Crystal & System & Functional & Remark & Lattice thermal conductivity (LTC) with 1 × 10^17 defects/cm^3 at room temperature [W/m·K] & κ$_L$ at room temperature with 1 × 10¹⁸ defects/cm³ [W/m·K] & Phonon thermal conductivity at room temperature and a defect density of 1 × 10¹⁹ cm⁻³ [W/m·K] & Phononic thermal conductivity at room temperature with 1 × 10²⁰ defects per cubic centimeter [W/m·K] & κ$_{ph}$ (T = 300 K, n$_{def}$ = 1 × 10²¹ cm⁻³) [W/m·K] \\
\hline
cubic diamond (C) & nitrogen substitutional, q = -1, without phonon-carrier scattering & r2SCAN + T-matrix and Boltzmann transport & this method missed its lab check on dopants that give free carriers & 2330 & 2260 & 1830 & 924 & 355 \\